Calculated properties

| crystal | symmetry | functional | abs(CQ) for Co [MHz] | frequency of the uppermost Co NQR line [MHz] | EFG Vzz (Ag) [×10²¹ V/m²] |
|---|---|---|---|---|---|
| intermetallic Sc₁₂Co₆Ag | No. 204 | r2SCAN | 51.0 | 10.6 | 0.00 |